BiHg4NaSe3 (P-43m)
functional: r²SCAN+rVV10
net magnetic moment μ: 0.00 Bohr magnetons per atom

Cs5NiPt3 (P-62m)
functional: r²SCAN
remark: the magnetic order is undecided
net magnetic moment μ: 0.00 Bohr magnetons per atom

Cs4SiTe4 (P-43m)
functional: r²SCAN+rVV10
net magnetic moment μ: 0.00 Bohr magnetons per atom

MoO5Tc (C2/c)
functional: r²SCAN
net magnetic moment μ: 0.00 Bohr magnetons per atom

CCr2N (C2/m)
functional: r²SCAN
net magnetic moment μ: 0.00 Bohr magnetons per atom

UNb3 (P4/nmm)
functional: r²SCAN
net magnetic moment μ: 0.00 Bohr magnetons per atom

Cr2MgTe4 (Fd-3m)
functional: HSE06+D3
net magnetic moment μ: 0.86 Bohr magnetons per atom

O6Rh2SnZn (Cm)
functional: r²SCAN+rVV10
net magnetic moment μ: 0.00 Bohr magnetons per atom

Ta4N (C2/c)
functional: r²SCAN
net magnetic moment μ: 0.00 Bohr magnetons per atom

N3Sc2V (C2/m)
functional: r²SCAN
net magnetic moment μ: 0.00 Bohr magnetons per atom

BeTeZr (Cmcm)
functional: r²SCAN
net magnetic moment μ: 0.00 Bohr magnetons per atom

O6TiY3 (R-3)
functional: r²SCAN+U
remark: the magnetic order is undecided
net magnetic moment μ: 0.10 Bohr magnetons per atom

MoO3Y (Pnma)
functional: HSE06
net magnetic moment μ: 0.00 Bohr magnetons per atom

MgCuZn3 (Fm-3m)
functional: r²SCAN
net magnetic moment μ: 0.00 Bohr magnetons per atom

Cs2STe2V2 (Cmmm)
functional: r²SCAN+rVV10
net magnetic moment μ: 0.00 Bohr magnetons per atom

MnRhO4 (I41md)
functional: r²SCAN
net magnetic moment μ: 0.00 Bohr magnetons per atom

CrO6Pt2Ti (Cmmm)
functional: r²SCAN+U
remark: the magnetic order is undecided
net magnetic moment μ: 0.23 Bohr magnetons per atom

N5TaV4 (P-6m2)
functional: r²SCAN
net magnetic moment μ: 0.00 Bohr magnetons per atom

iron(II,III) oxide (Fe3O4) (I4_1/amd)
functional: r²SCAN+U
net magnetic moment μ: 0.86 Bohr magnetons per atom
experiment: Fe3O4 (Fd-3m): saturation moment per atom = 0.586 μB (approximate)

K2Hg3Sn2 (R-3m)
functional: r²SCAN+rVV10
net magnetic moment μ: 0.00 Bohr magnetons per atom

CsH3Pb (Pm-3m)
functional: r²SCAN+rVV10
net magnetic moment μ: 0.00 Bohr magnetons per atom

Ag2CdGePo4 (I-4)
functional: r²SCAN+rVV10
net magnetic moment μ: 0.00 Bohr magnetons per atom

Ga2S5Si (P2_1)
functional: r²SCAN+rVV10
net magnetic moment μ: 0.00 Bohr magnetons per atom

NiO3Zr (Cmcm)
functional: r²SCAN+U
net magnetic moment μ: 0.00 Bohr magnetons per atom

Mg2(SO4)S (P2/c)
functional: r²SCAN+rVV10
net magnetic moment μ: 0.00 Bohr magnetons per atom

O2Ti2Tl (I4/mmm)
functional: r²SCAN
net magnetic moment μ: 0.00 Bohr magnetons per atom

NiSn2Te3 (P-3m1)
functional: r²SCAN+rVV10
net magnetic moment μ: 0.00 Bohr magnetons per atom

AuCu2Ge (Pmma)
functional: r²SCAN
net magnetic moment μ: 0.00 Bohr magnetons per atom

BiNi2O6Ti (Pnma)
functional: r²SCAN+U+rVV10
net magnetic moment μ: 0.00 Bohr magnetons per atom

RuIrO5 (C2221)
functional: r²SCAN+rVV10
net magnetic moment μ: 0.00 Bohr magnetons per atom

Hg2Te (P6/mmm)
functional: r²SCAN+rVV10
net magnetic moment μ: 0.00 Bohr magnetons per atom

P4Sb2Zn3 (I2_12_12_1)
functional: r²SCAN+rVV10
net magnetic moment μ: 0.00 Bohr magnetons per atom